| Crystal | Space group | Method | Result |
|---|---|---|---|
| In3BSb4 | Pm | DFT (PBE) | volume 31.2 Å³/atom |
| MnCo4In | P6_3mc, hexagonal | DFT (PBE) | largest spin moment on one atom 3.470 μB |